Task: estimate the ωB97M-V/SMD//B3LYP-D4 with no outer waters result for [Ta(HPO4)(H2PO4)(OH)3]⁻(aq) (distorted octahedral, singlet, ligand bound by 3 phosphoryl O, protonated at phosphoryl O ×3; ligand, in any protonation state: phosphate).
Answer: IAO-derived charge on the tantalum atom 1.97 e, IAO fragment charge of the HPO4 ligand -1.20 e, IAO fragment charge of the H2PO4 ligand -0.71 e, mean IAO partial charge on the OH ligands -0.35 e and max q_IAO(H) 0.440 e